When Mo(CO)6 adsorbed on a full inhibitor layer of trichloro(propyl)silane (bound by Si(nPr)Cl3 + H* → SiC3H7Cl2* + HCl; 2.6 per nm²) on NH2/NH-terminated amorphous Si3N4 (4.3 NH2/nm², 4.3 NH/nm²) (slab cell with a surface area of 1.16 nm²) is calculated with ωB97M-V//r2SCAN+rVV10 (remark: not checked against measurements; one patch of a glass that a learned potential made; the slab has a lower form), the molecular adsorption energy (negative if bound) is -0.68 eV.
We ran rev-vdW-DF2//r2SCAN+rVV10 on the reaction SnCl2(g) → SnCl2* (addition to dangling bonds; the Sn atom bridges the two sites) at two bonded surface atoms (bare Si and bare Si) on H/Si(110) surface, H-covered everywhere but the reaction site (lateral cell area of 1.25 nm²) (remark: r2SCAN+rVV10 missed its lab check on barriers; a barrierless path may exist; a lower path may exist) and found that its barrier height referenced to the adsorbed state is 0.22 eV, its ETS − E(separated reactants) is -0.74 eV and its barrier for the reverse reaction is 0.16 eV.